Simulation summary

DFT (r2SCAN) predicts that an As_Si-H_i pair in α-quartz SiO2 in P3_221 (total spin moment of 0 μB in the 0 charge state and 1 μB in the -1 charge state) (remark: it has rearranged away from the named sites; one charge is never the lowest (negative U); one vibration describes it poorly; such values missed their lab check) has a Huang–Rhys factor for lattice relaxation after the charge-state change -1 → 0, evaluated in charge state 0 of 89, a ħω_eff, charge state q = 0, along the 0/-1 configuration coordinate of 27 meV, a ħω_eff, charge state q = -1, along the 0/-1 configuration coordinate of 27 meV and a luminescence band width at 0 K for capture of a hole by the defect with charge -1 of 0.57 eV.
hybrid DFT (HSE06) gives C on O's site next to interstitial H in monoclinic HfO2 in P21/c (on the O site with 3 Hf neighbours at a mean 2.08 Å, net spin 0 μB at charge +3 and 1 μB at charge +2, in a metastable form at charge +3) (remark: it has rearranged away from the named sites; one charge is never the lowest (negative U); one vibration describes it poorly; from an extrapolated curve; such values missed their lab check) a Huang–Rhys factor for lattice relaxation after the charge-state change +3 → +2, evaluated in charge state +2 of 96.